Relaxed structures from a DFT study of these cases:
- tris(acetylacetonato)ruthenium adsorbed on amorphous Al2O3 with 7.2 OH per nm²
- the reaction O-H* + Ru(acac)3 → O-Ru(acac)2* + Hacac (Ru(acac)3 = tris(acetylacetonato)ruthenium) on amorphous Al2O3 with 7.2 OH per nm²
- the reaction Ru(acac)3 → Ru(acac)2* + acac* (Ru(acac)3 = tris(acetylacetonato)ruthenium) on amorphous Al2O3 with 7.2 OH per nm²

They can include metastable forms and reference structures, such as a clean host or a free molecule. Learned potentials proposed many of the starting structures, and made any amorphous part.

A slab (Al72H28O122), relaxed in r2SCAN+rVV10 with the first 104 atoms held:
222
Lattice="14.9465 0 0 -0.4733 14.8365 0 0 0 35" pbc="T T F"
H 10.179 3.767 6
H 2.469 11.185 6
H 1.038 0.044 6.198
H 8.275 7.462 6.198
H 3.041 3.541 6.731
H 10.277 10.959 6.731
O 0.355 0.411 6.761
O 10.582 3.503 6.828
O 7.592 7.829 6.761
O 2.872 10.921 6.828
H 12.92 3.476 7.071
H 5.21 10.894 7.071
O 3.419 3.941 7.52
O 10.655 11.36 7.52
H 5.532 0.909 7.611
H 12.769 8.327 7.611
O 12.959 4.206 7.703
H 6.51 6.627 7.696
O 5.249 11.624 7.703
H 13.746 14.045 7.696
O 0.908 3.279 7.923
O 9.609 5.759 7.856
O 8.144 10.697 7.923
O 1.899 13.177 7.856
O 2.869 1.349 8.008
O 5.553 1.782 8.013
O 10.106 8.767 8.008
O 12.79 9.2 8.013
O 9.796 0.95 8.106
Al 0.861 1.464 8.097
Al 9.611 2.621 8.104
O 7.967 3.343 8.13
Al 11.228 4.802 8.081
O 2.086 8.368 8.106
Al 8.097 8.882 8.097
Al 1.901 10.039 8.104
O 0.257 10.761 8.13
Al 3.518 12.22 8.081
O 6.422 5.827 8.281
O 13.659 13.245 8.281
Al 8.092 5.105 8.485
Al 0.382 12.523 8.485
Al 4.02 2.601 8.626
O 11.853 6.381 8.639
Al 11.257 10.019 8.626
O 4.143 13.8 8.639
O 14.058 1.818 8.656
O 6.348 9.236 8.656
Al 2.06 4.405 8.78
Al 10.14 7.227 8.85
Al 9.296 11.824 8.78
Al 2.43 14.646 8.85
Al 14.329 3.702 8.858
Al 6.62 11.12 8.858
O 3.364 5.818 9.201
O 10.6 13.236 9.201
Al 6.812 2.434 9.336
O 10.482 3.667 9.326
Al 14.048 9.853 9.336
O 2.772 11.086 9.326
Al 10.332 0.011 9.432
O 1.192 0.202 9.424
Al 2.622 7.429 9.432
O 8.428 7.62 9.424
O 5.396 3.583 9.509
O 0.506 5.039 9.528
Al 5.085 5.312 9.5
O 12.633 11.001 9.509
O 7.743 12.458 9.528
Al 12.322 12.73 9.5
O 2.82 3.28 9.972
O 10.057 10.698 9.972
Al 12.64 7.015 10.114
Al 4.93 14.433 10.114
O 6.635 0.832 10.174
Al 13.199 1.684 10.16
O 8.344 5.219 10.245
O 13.872 8.251 10.174
Al 5.489 9.102 10.16
O 0.634 12.638 10.245
O 11.574 0.961 10.329
O 3.864 8.38 10.329
O 13.266 3.426 10.36
O 5.556 10.844 10.36
O 3.74 0.205 10.503
O 10.977 7.623 10.503
O 8.234 2.634 10.619
O 0.524 10.052 10.619
Al 7.493 6.852 10.739
O 1.411 7.275 10.674
Al -0.216 14.27 10.739
O 8.648 14.694 10.674
Al 9.451 3.925 10.782
Al 1.741 11.344 10.782
O 5.783 6.028 10.955
O 13.02 13.446 10.955
O 13.334 5.786 11.122
O 5.624 13.205 11.122
Al 0.322 5.853 11.183
Al 7.559 13.271 11.183
O 14.385 0.993 11.252
O 6.675 8.411 11.252
Al 7.978 1.094 11.604
Al 0.268 8.512 11.604
Al 2.664 3.558 11.641
Al 9.902 10.975 11.642
Al 12.512 4.326 11.703
Al 4.796 11.751 11.705
O 10.706 4.461 11.956
O 2.992 11.869 11.957
Al 2.947 0.417 12.092
Al 11.053 0.918 12.084
Al 10.179 7.833 12.089
Al 3.344 8.333 12.079
O 1.127 4.379 12.192
O 8.623 6.934 12.209
O 8.366 11.792 12.193
O 0.912 14.372 12.201
O 4.007 4.344 12.498
O 11.25 11.752 12.504
O 9.554 1.701 12.568
O 2.83 2.11 12.581
O 0.144 6.92 12.62
O 1.841 9.117 12.565
O 10.06 9.522 12.58
O 7.386 14.335 12.621
O 12.366 2.038 12.665
Al 5.188 5.747 12.69
O 4.65 9.452 12.669
Al 12.429 13.175 12.685
O 6.649 1.694 12.777
O 13.909 9.107 12.807
Al 13.964 1.231 12.902
Al 6.245 8.655 12.898
O 3.716 6.919 13.069
O 10.961 14.335 13.064
O 11.389 7.205 13.176
O 3.681 14.624 13.179
O 6.656 4.77 13.315
O 13.893 12.186 13.301
O 12.7 4.533 13.512
O 6.232 7.064 13.532
O 4.987 11.939 13.514
O 13.476 14.473 13.525
Al 7.824 6.287 13.707
Al 0.145 13.72 13.719
Al 5.429 0.79 13.796
Al 6.655 3.113 13.83
Al 10.838 4.851 13.814
Al 12.663 8.199 13.8
Al 13.845 10.549 13.797
Al 3.099 12.288 13.831
Al 0.688 3.833 13.872
Al 7.917 11.258 13.871
O 14.478 2.517 13.957
Al 3.674 3.423 14.038
O 6.78 9.921 13.963
Al 10.898 10.85 14.048
Al 9.488 2.052 14.312
Al 0.339 6.863 14.323
Al 1.808 9.46 14.295
Al 7.578 14.292 14.326
O 9.114 5.164 14.35
O 1.436 12.66 14.366
O 5.074 2.463 14.499
Al 12.567 2.786 14.46
O 10.805 3.168 14.539
O 12.302 9.876 14.497
Al 4.852 10.215 14.461
O 3.087 10.585 14.55
H 8.687 4.243 14.662
O 8.09 2.943 14.798
O 2.062 3.132 14.788
O 0.107 5.196 14.803
O 0.382 10.405 14.796
O 9.288 10.536 14.791
H 0.788 11.362 14.817
O 7.346 12.617 14.805
O 1.269 0.097 14.936
O 9.501 0.332 14.88
O 3.977 5.084 14.905
Al 3.506 6.971 14.938
O 13.633 7.216 14.93
O 8.571 7.465 14.914
O 1.77 7.764 14.883
O 11.197 12.493 14.912
Al 10.743 14.396 14.933
O 5.925 14.636 14.924
Al 13.164 5.429 15.097
Al 5.45 12.854 15.098
O 12.318 1.091 15.174
O 4.597 8.512 15.177
O 11.391 5.755 15.337
O 3.697 13.163 15.358
Al 1.558 1.653 15.682
Al 8.766 9.053 15.654
Al 2.107 13.891 15.786
O 13.118 3.789 15.946
H 4.031 5.013 15.875
Al 9.861 6.512 15.856
O 5.411 11.2 15.944
H 11.231 12.446 15.885
H 12.659 0.963 16.068
H 4.935 8.398 16.074
O 3.068 0.86 16.301
H 13.928 3.41 16.35
O 10.275 8.296 16.359
H 6.213 10.812 16.35
O 3.559 6.667 16.691
O 10.828 14.082 16.69
O 0.388 2.249 16.824
O 7.576 9.589 16.797
H 3.663 1.097 17.012
H 10.805 8.561 17.111
O 9.175 5.88 17.295
H 3.039 7.202 17.289
O 1.427 13.301 17.258
H 10.279 14.583 17.291
H 9.275 4.96 17.534
H 0.193 1.71 17.593
H 7.42 9.061 17.582
H 1.731 12.475 17.631
